{"formula": "ramsdellite TiO2", "sg": "Pnma", "case": "(100) surface, on: cation", "xc": "r2SCAN+U", "H2O adsorption energy at a metal or metalloid cation site [eV]": -1.10, "NH3 adsorption energy at a metal or metalloid cation site [eV]": -1.28, "adsorption energy difference (H2O minus NH3) at a metal or metalloid cation site [eV]": 0.18}
{"formula": "WO3 (tungstia)", "sg": "Cc", "case": "(20-1)-oriented surface, on: cation", "xc": "r2SCAN+U", "H2O adsorption energy at a metal or metalloid cation site [eV]": -1.51, "NH3 adsorption energy at a metal or metalloid cation site [eV]": -1.86, "adsorption energy difference (H2O minus NH3) at a metal or metalloid cation site [eV]": 0.36}